First-principles data

Compound & Case & Theory & Remark & Result \\
\hline
hydroxylated wurtzite ZnO(0001), with 5.6 bridging OH per nm² & reaction O-H* + O-InMe2* → (O)2InMe* + CH4 (later ligand exchange; following O-H* + InMe3 → O-InMe2* + CH4; the grafted In is bonded to one O and one OH of the surface), 1.08 nm² cell & r2SCAN+rVV10 & this method missed its lab check on barriers; may be largely strain; the polar slab has an unscreened field & E$_{a}$ from an intermediate 0.88 eV; reverse activation energy from an intermediate 0.83 eV \\
bare InP(110) & etch step (*P)2(*PF)InF → the surface without it + InF(g) (InF leaving; once the site has reacted with 1 F2), 1.47 nm² cell & r2SCAN+rVV10 & not checked against measurements; the products lie above the transition state; the saddle covers only part of the step & activation energy 2.36 eV; overall activation barrier including product desorption (maximum energy increase from any state to a subsequent one) 2.78 eV \\
amorphous SiO$_{2}$ surface with 4.1 OH groups per square nanometer & reaction O-H* + Si2Cl6 → O-SiCl3* + SiHCl3 (first ligand exchange; SiCl3 = trichlorosilyl), 1.45 nm² cell & RPBE//r2SCAN+rVV10 & r2SCAN+rVV10 missed its lab check on barriers; a lower path may exist; one patch of a glass that a learned potential made & transition-state energy above the adsorbed reactants 1.58 eV; energy of the transition state with respect to the infinitely separated reactants 2.06 eV; backward activation energy from the adsorbed product complex 2.67 eV; overall E$_{a}$ (max. rise from any state to a later state, incl. desorption) 2.06 eV \\
InF3(01-12) & ligand transfer F* + BBr3 → Br* + BFBr2, which hands Br to a top In atom (originally bonded to 6 F), 1.17 nm² cell & HSE06-D3(BJ)//r2SCAN+rVV10 & r2SCAN+rVV10 missed its lab check on barriers; no saddle was found & ΔE‡ relative to the adsorbed state 0.43 eV \\
Ge(110):H (1 H per top Ge) & etch step (*Ge)(*GeH)2GeF + HCl(g) → (*GeH)2GeClF + *GeH (HCl breaking the Ge-Ge back bond), 1.36 nm² cell & HSE06-D3(BJ)//r2SCAN+rVV10 & r2SCAN+rVV10 missed its lab check on barriers & intrinsic activation barrier (referenced to the adsorbed reactants) 1.89 eV; E$_{TS}$ (relative to separated reactants) 1.55 eV; E$_{a}$ (reverse) 1.74 eV \\
AlN(10-10), otherwise clean & reaction N2H4(g) + H* → N2H3* + H2(g) (exchange with a surface group; the molecule's H atom bonds to the surface group's H atom, and the rest of the molecule stays on the surface) at a surface Al atom, 1.23 nm² cell & r2SCAN+rVV10 & not checked against measurements; a higher saddle may lie on the way; the barrier may be largely the molecule's release from another site; the saddle covers only a later part of the step; the saddle may be that of another motion & transition-state energy above the adsorbed reactants 1.63 eV; energy of the transition state with respect to the infinitely separated reactants -1.21 eV; overall E$_{a}$ (max. rise from any state to a later state, incl. desorption) 1.88 eV \\
CaMgSi$_{2}$O$_{6}$ with an amorphous structure & reaction Si-O + NH3 → Si-NH2 + H-O of one molecule with one Si-O bond, mean over 3 typical bonds & r2SCAN on r2SCAN+rVV10 geometries & barely checked against measurements; a learned potential made the glass; probably about 0.2 eV too low, to judge by coupled cluster on molecules; the search is unsure in glasses with a metal; includes the molecule's move from another atom, where it may react more easily & ΔE‡ relative to the molecule's lowest minimum beside the bond 1.01 eV \\
bare anatase TiO$_{2}$(101) & reaction ZrCl4 → ZrCl3* + Cl* (dissociative adsorption), 1.16 nm² cell & rev-vdW-DF2//r2SCAN+rVV10 & r2SCAN+rVV10 missed its lab check on barriers; a higher saddle may lie on the way & transition-state energy above the adsorbed reactants 0.86 eV; energy of the transition state with respect to the infinitely separated reactants -1.36 eV; E$_{a}$ (reverse) 0.23 eV \\
hydroxylated (0001) surface of α-Al$_{2}$O$_{3}$ with a bridging OH density of 15.3 nm⁻² & reaction O-AlMe2* + N2O → O-AlMe(OMe)* + N2 (oxidant's insertion; following O-H* + AlMe3 → O-AlMe2* + CH4; the grafted Al is bonded to one O and one OH of the surface), 1.37 nm² cell & r2SCAN+rVV10 & not checked against measurements & transition-state energy relative to the adsorbed state 1.49 eV; TS energy vs. separated reactants 1.13 eV; backward barrier from the adsorbed products 4.53 eV; effective energy barrier including the desorption step (largest climb from any state to any later state) 1.49 eV \\
InGaZnO$_{4}$ with an amorphous structure & reaction Ga-O + H2O → Ga-OH + H-O of one molecule with one Ga-O bond, at the bond with the lowest transition state found & r2SCAN on r2SCAN+rVV10 geometries & barely checked against measurements; a learned potential made the glass; probably about 0.2 eV too low, to judge by coupled cluster on molecules; the search is unsure in glasses with a metal; the molecule may have easier ways to react; a higher saddle may lie on the way; includes the molecule's move from another atom, where it may react more easily & ΔE‡ relative to the molecule's lowest minimum beside the bond 0.87 eV \\
otherwise clean silicon(001) with the 2×1 reconstruction & reaction Br* + H* → HBr(g) (recombinative desorption) at facing atoms of two dimer rows (Si-Br and Ge-H), 2.36 nm² cell & rev-vdW-DF2//r2SCAN+rVV10 & r2SCAN+rVV10 missed its lab check on barriers; a state with two lone dangling bonds may have a lower, spin-polarized form; no saddle was found & activation energy 1.87 eV \\
otherwise bare GaSb(110) & reaction Cl* + H* → HCl(g) (recombinative desorption) at two bonded surface atoms (Ga-Cl and Sb-H), 1.58 nm² cell & ωB97M-V//r2SCAN+rVV10 & r2SCAN+rVV10 missed its lab check on barriers & activation energy 1.60 eV; backward barrier from the adsorbed products 0.75 eV \\
bare Pt(111) & reaction WCl4* → WCl3* + Cl* (further dissociation; following WCl5 → WCl4* + Cl*; the grafted W is bonded to three Pt of the surface), 1.07 nm² cell & rev-vdW-DF2//r2SCAN+rVV10 & not checked against measurements; its electronic state is in doubt & activation energy 0.18 eV; energy barrier of the reverse step 0.13 eV \\
bare monoclinic HfO2(-111) & reaction SiH3(NSi2H6) → SiH3* + NSi2H6* (dissociative adsorption), 1.31 nm² cell & r2SCAN+rVV10 & this method missed its lab check on barriers; a higher saddle may lie on the way & transition-state energy above the adsorbed reactants 0.26 eV; energy of the transition state with respect to the infinitely separated reactants -1.50 eV; E$_{a}$ (reverse) 0.75 eV; overall reaction barrier, taken as the largest uphill energy difference from any earlier to any later state 0.26 eV \\
(2×1)-reconstructed Si(100) carrying one Cl on every dimer atom & etch step (*Si)SiCl3 + Br(g) → *Si• + SiBrCl3(g) (Br• breaking the last Si-Si back bond; once the site has reacted with 2 Cl2), 1.18 nm² cell & rev-vdW-DF2//r2SCAN+rVV10 & r2SCAN+rVV10 missed its lab check on barriers; a lower path may exist; includes the strain of a crowded layer; semilocal DFT tends to lower or remove radicals' barriers & ΔE‡ relative to the adsorbed state 0.46 eV \\
hydroxylated MgO(111), with 13.1 bridging OH per nm² & reaction O-H* + O-Mg(EtCp)* → (O)2Mg* + EtCpH (later ligand exchange; following O-H* + Mg(EtCp)2 → O-Mg(EtCp)* + EtCpH; the grafted Mg is bonded to one O and two OH of the surface), 0.91 nm² cell & HSE06-D3(BJ)//r2SCAN+rVV10 & r2SCAN+rVV10 missed its lab check on barriers; no saddle was found & activation energy 2.96 eV \\